DFT results

MnFeAl2 [I4/mmm] was studied in r²SCAN, where its calculated density equals 5.11 g cm⁻³, its formation energy with respect to competing phases equals -7 meV atom⁻¹, its cohesive energy per atom equals 4.06 eV/atom and its DOS at E_F equals 0.47 per eV per atom.
Within r2SCAN+rVV10, Na4Si3B3O12Br [P-43n] is found to have a calculated density of 2.75 g cm⁻³, a formation energy with respect to competing phases of 27 meV atom⁻¹ and a cohesive energy per atom of 5.85 eV/atom.
Within r²SCAN, PaFeGe [F-43m] is found to have a calculated density of 10.39 g cm⁻³, a cohesive energy per atom of 5.17 eV/atom and a DOS at E_F of 0.51 per eV per atom.
Within r²SCAN, half-Heusler MgNiBi [F-43m] is found to have a calculated density of 8.14 g cm⁻³, a formation energy with respect to competing phases of -22 meV atom⁻¹, a cohesive energy per atom of 3.09 eV/atom and a DOS at E_F of 0.48 per eV per atom.